Calculated properties

- Al4NP3 (space group Cm): r2SCAN meta-GGA average Al nearest-neighbor distance 2.064 Å